Calculated properties

monoclinic HfO2 (P21/c), Sn on Hf's site next to Sr on Hf's site, charge -1, spin 1/2, about C1 symmetry, nucleus: O with 1 Sn at 1.99 Å, 1 Hf at 2.08 Å, 1 O at 2.12 Å and 1 Sr at 2.44 Å, 2.12 Å from the atom with the most spin
functional: HSE06
remark: this charge is never the stable one
¹⁷O HFC principal value Aii (lowest in magnitude): 16.7 MHz
¹⁷O A-tensor eigenvalue of intermediate magnitude: 17.9 MHz
¹⁷O HFC principal value Aii (greatest in magnitude): -204 MHz
A_iso^core(¹⁷O): 63.7 MHz

first-order saddle point along the gas-phase silylation pathway from Pt(CH3)2(CO)2 + Si2H6 to Pt(SiH3)(CH3)(CO)2 + SiH3CH3, singlet pathway, elementary step 2 of 2
functional: ωB97X-D3(BJ)
unsigned imaginary frequency νi: 292 cm-1
d(Pt–Si) of the additional bond between the reactants: 2.51 Å
order of the additional platinum-silicon bond between the two reacting species from Mayer analysis: 0.43
d(C–Si) of the additional bond between the reactants: 2.78 Å
order of the additional carbon-silicon bond between the two reacting species from Mayer analysis: 0.25
Hirshfeld fragment charge (first reactant): 0.16 e

the reaction CHCCCHCCHO* + O* → CHCCCHCCO* + OH* on Ir(100)
functional: RPBE//rev-vdW-DF2
remark: not checked against measurements
reaction energy at infinite separation of the adsorbed species: -0.40 eV

diamond-cubic Ge (Fd-3m), C on Ge's site next to N on Ge's site, net spin 0 μB at charge -1 and 1 μB at charge -2, in a metastable form at charge -1
functional: DD-r²SCAN
remark: it has rearranged away from the named sites; one charge is never the lowest (negative U); depends on the cell's size
E(−/2−) - E_VBM: 0.35 eV
E_CBM - E(−/2−): 0.35 eV